IGZO (InGaZnO$_4$) (space group P2/m), Zn$_{Ga}$-Si$_{Ga}$, Ga and Zn ordered in rows, charge +1, spin 1/2, about C1 symmetry, nucleus: Zn with 4 O at 1.94 to 1.99 Å, 2.5 Å from the atom with the most spin
functional: hybrid DFT (HSE06)
remark: the isotropic part lacks core polarization
⁶⁷Zn HFC tensor eigenvalue of least magnitude: -15.4 MHz
principal component of A(⁶⁷Zn) with the second-largest absolute value: -22.3 MHz
⁶⁷Zn principal hyperfine coupling constant (largest in magnitude): -22.7 MHz

wurtzite zinc oxide (space group P6$_3$mc), V$_{Zn}$-Sn$_{Zn}$, charge +1, spin 1/2, about C1 symmetry, nucleus: Zn with 4 O at 1.94 to 2.00 Å, 2.0 Å from the atom with the most spin
functional: hybrid DFT (HSE06)
remark: the isotropic part lacks core polarization
⁶⁷Zn HFC tensor eigenvalue of least magnitude: -17.7 MHz
principal component of A(⁶⁷Zn) with the second-largest absolute value: -18.6 MHz
⁶⁷Zn principal hyperfine coupling constant (largest in magnitude): -23.8 MHz